Q: What does r2SCAN-D4//ωB97X-D3(BJ) give for MoF6 + HN(CH3)2 → Mo(N(CH3)2)F5 + HF (protonolysis, gas phase) (remark: the same calculation in ωB97M-V missed its lab check on transition metals' reaction enthalpies)?
A: The heat of reaction ΔH at 298 K is -6.3 kJ/mol.

Q: What does CCSD(T)//PBE0-D3(BJ) give for the gas-phase reaction Zn(NiPr2)2 → ZnH(NiPr2) + iPrN=CMe2 (remark: not checked against measurements)?
A: The heat of reaction at 298 K (ΔH, negative if exothermic) is 99.9 kJ/mol.